Formula; Space group; System; Functional; Remark; Result
SnSSe over SnS₂ (Se, Sn and S planes from the bottom up) under AbC AcB-to-AbC BaC sliding; -; stacking listed bottom to top, anions in uppercase, layers strained to a common in-plane lattice constant; r²SCAN+rVV10; not checked against measurements; "a 3.694 Å; in-plane biaxial strain of the SnS₂ layer 1.07 %; biaxial mismatch strain in the SnSSe (Se-Sn-S from the bottom) layer -1.12 %; magnitude of the electrostatic potential step across a lone SnSSe layer on this lattice 0.303 V; shift in the vacuum electrostatic potential step, Δ(V_above − V_below) -14.3 mV; 2D ferroelectric polarization (half the magnitude of the out-of-plane dipole change per area on switching) 0.063 pC/m"
(B, Gd)-codoped AlN in the rocksalt structure (8.33% and 8.33% of cation sites, respectively); -; unstressed, disorder represented by a single Al₄₀B₄Gd₄N₄₈ quasirandom cell; r²SCAN+rVV10; this method missed its lab check; total energy difference with respect to the wurtzite phase 367.7 meV per formula unit
reaction CH₂CHCH* + O* → CHCHCH* + OH* on the Pt(111) surface; -; -; RPBE//rev-vdW-DF2; not checked against measurements; ΔE_rxn (species adsorbed separately) 0.16 eV
a-SiC:H with 42 at.% H (modeled as Si₄₀C₄₄H₆₀); -; reaction Si-H + CH3OH → Si-OCH3 + H2 of one molecule with one Si-H bond, at one 1.48 Å bond picked as typical, with the attacked Si bonded to 1 H, 1 C and 2 Si, and the leaving H to 1 Si, in the product; r²SCAN+rVV10; the glass is a bond-switching model; "Bader charge on the attacked Si atom 1.16 e; AIM charge on the oxygen atom from the reactant molecule -1.39 e"
amorphous InGaZnO4 of low density (4.75 g/cm³); -; "14 non-hydroxyl O atoms (those within 4 Å of the defect) at two interstitial H from a split H2 (charge 0; as one H on metal and a hydroxyl; the metals nearest to either H are Zn at 1.9 Å, In at 1.9 Å, Ga at 2.4 Å, In at 2.5 Å and Zn at 3.2 Å)"; DFT (r2SCAN); "not checked against measurements; a learned potential made the glass"; average O 1s XPS binding-energy shift (initial-state approximation, referenced to the same atoms without the defect) 0.13 eV
monoclinic HfO2; P21/c; W on Hf's site next to Zr on Hf's site, charge 0, spin 1, about C1 symmetry, nucleus: O with 1 Zr at 2.04 Å, 1 W at 2.05 Å and 1 Hf at 2.11 Å, 2.05 Å from the atom with the most spin; r²SCAN on HSE06 geometries; in a test radical the isotropic part was over 25% off the all-electron value; "isotropic part of the ¹⁷O hyperfine tensor -2.15 MHz; ¹⁷O dipolar hyperfine coupling T (A∥ = a_iso + 2T) -2.67 MHz"
InAlP2; P-4m2; Ce on In's site; r²SCAN with HSE06 band edges; "such peaks were too low in GaN; not checked against measurements"; free-to-bound emission peak (radiative electron capture, initial q = +1) 1.68 eV
H-transfer step from adsorbed C₂H₄ to the Ir(100) surface, C₂H₄* → CH₂CH* + H*; -; -; RPBE//rev-vdW-DF2; not checked against measurements; ΔE_rxn (species adsorbed separately) -0.20 eV